{"formula": "Cd4HgSe2Te3", "sg": "R3m", "case": "at 2 GPa", "xc": "Stillinger-Weber (force field)", "cell volume per atom [Å3/atom]": 30.1}
{"formula": "Li2HgSiSeTe3", "sg": "P1", "xc": "PBEsol", "average electron effective mass [m₀]": 0.22}
{"formula": "ordered Zn0.5Hg0.5Se0.25Te0.75", "sg": "P3m1", "xc": "MACE-MPA-0 (machine-learned potential)", "polycrystalline shear modulus in the Voigt-Reuss-Hill approximation [GPa]": 16.33, "aggregate Young's modulus Y (VRH) [GPa]": 43.25, "elastic stiffness coefficient c11 [GPa]": 63.91, "elastic stiffness coefficient c12 [GPa]": 33.65, "elastic stiffness coefficient c13 [GPa]": 24.83, "elastic stiffness coefficient c33 [GPa]": 73.87}
{"formula": "C6H6INO", "sg": "P21", "case": "at 1.5 GPa", "xc": "r2SCAN+rVV10+SOC", "remark": "doubtful: the cell may not be fully relaxed", "average electron effective mass [m₀]": 3.99}
{"formula": "C10H8As3O6Nb", "sg": "C2", "xc": "r2SCAN+D3(BJ)", "average nearest-neighbor distance at the 2-coordinate Nb site [Å]": 1.752}
{"formula": "SrZrIrAl", "sg": "F-43m", "xc": "PBEsol", "remark": "without LO-TO splitting", "highest Γ-point phonon frequency [1/cm]": 263}
{"formula": "Sb2TeO6", "sg": "Aea2", "xc": "DSH", "energy at which optical absorption first reaches 10 per micrometre [eV]": 4.028, "reflectivity R(λ = 589 nm) [%]": 15.03, "optical constant n at 589 nm": 2.266, "optical extinction coefficient at a wavelength of 589 nm": 0.001, "optical constant n at 193 nm": 2.473, "optical extinction coefficient at a wavelength of 193 nm": 1.045}
{"formula": "H2Cd2O3", "sg": "P-3m1", "xc": "BEEF-vdW", "cell volume per atom [Å3/atom]": 12.3}
{"formula": "Pb2HgSe2Te", "sg": "Cm", "xc": "PET-MAD-S 1.6 (machine-learned potential)", "bulk modulus B [GPa]": 21}
{"formula": "BaNaAlF6", "sg": "P312", "case": "at 1.5 GPa", "xc": "G0W0+BSE", "binding energy of the lowest zero-momentum exciton [eV]": 1.770, "lowest dipole-allowed exciton energy [eV]": 9.875, "n(589 nm) with excitonic effects": 1.381}
{"formula": "infinite-layer CaCuO2", "xc": "LDA (VWN)", "near-Fermi-level density of states (DOS, window half-width ≈ 0.2 eV) [states/eV per atom]": 0.178, "mean Fermi velocity ⟨vF⟩ [10⁵ m/s]": 6.635}
{"formula": "ScCo2Sn", "sg": "P4/mmm", "case": "P4/mmm order with 67% unlike pairs", "xc": "PBEsol+DMFT", "largest long-lived d-shell local moment in the paramagnetic state [μ_B]": 0.299, "largest equal-time local magnetic moment of any d shell [μ_B]": 1.392, "effective mass enhancement": 1.614}
{"formula": "Ca2LuAgTe4", "sg": "P2/m", "xc": "PBEsol", "formation energy per atom [eV per atom]": -1.16}
{"formula": "CdSbAs", "sg": "P3m1", "xc": "PBEsol", "lowest zone-center optical phonon frequency (negative if imaginary) [1/cm]": 94.71}
{"formula": "Ba2CuO2Cl2", "sg": "I4/mmm", "case": "on the lattice of Sr2CuO2Cl2", "xc": "PBEsol", "near-Fermi-level density of states (DOS, window half-width ≈ 0.2 eV) [states/eV per atom]": 0.118}
{"formula": "LuCu2O4", "sg": "I41/a", "xc": "r²SCAN", "formation energy per atom [eV per atom]": -1.91}